Crystal, Space group, System, lab value, Theory, Result
Na4Ca2N, "P-3m1, No. 164", -, -, "phonons alone in r2SCAN, at 300 K", r2SCAN electron mean free path at room temperature 33.8 nm
Nb6InSn, "Pm-3, No. 200", -, -, DFT-r2SCAN, mass density 8.79 g/cm^3; energy above the lowest-energy combination of other phases 20 meV atom⁻¹; cohesive energy 5.67 eV/atom; density of states at the Fermi level 1.49 per eV per atom
PtBiSb, P213, -, -, r2SCAN+rVV10, net magnetic moment μ 0.0 μ_B/atom
Ca3Ni2Ga3, Cmcm, -, -, DFT-r2SCAN, bulk modulus 57 GPa
V3Ni2SiO, "Fd-3m, No. 227", -, -, DFT-r2SCAN, mass density 6.80 g/cm^3; energy above the lowest-energy combination of other phases -32 meV atom⁻¹; cohesive energy 5.42 eV/atom; density of states at the Fermi level 0.56 per eV per atom
GeSi2O6, C2, -, -, DFT-r2SCAN, mass density 3.21 g/cm^3; energy above the lowest-energy combination of other phases 23 meV atom⁻¹; cohesive energy 5.96 eV/atom
ZnAs2, Pna21, -, -, r2SCANh, high-frequency dielectric constant 9.77; lowest Γ-point optical vibrational wavenumber 59 1/cm; highest Γ-point phonon frequency including LO–TO splitting 277 1/cm
C15 ZrMo2, "Fd-3m, No. 227", -, -, G0W0 from r2SCAN, "G0W0 electron lifetime at 2 eV 10.0 fs; G0W0 electron inelastic scattering length at 2 eV 3.2 nm; G0W0 electron inelastic scattering length at 5 eV 0.6 nm; quasihole lifetime at 2 eV from one-shot GW 6.3 fs; hole λ_inel (2 eV, G₀W₀) 1.7 nm"
MoB2, R-3m, spin-orbit: if heavy, -, linear response in r2SCAN, r2SCAN electron-phonon coupling constant λ including any spin-orbit correction 0.67
LiNiAsO4(100) slab, "Imma, No. 74", -, -, r2SCAN+U, surface formation energy 1.2 J m-2
TaSbO4, "P21/c, No. 14", -, TaSbO4 (phase not stated): band gap 3.7 eV (powder), DFT-HSE06, calculated energy gap 4.3 eV
BaPdAs2O7, "C2/m, No. 12", -, -, the Bethe-Salpeter equation (on r2SCAN's bands), E_b^BSE (lowest singlet exciton) 2.256 eV; energy offset ΔE of the lowest optically bright exciton from the lowest singlet state 2091 meV; energy of the first non-dark singlet exciton relative to the lowest singlet 2091 meV; total oscillator strength of the lowest bright exciton 0.28 per nm³; polarization-maximized oscillator strength of the lowest bright excitonic transition 0.8 per nm³; singlet–triplet energy gap ΔE_ST 883.5 meV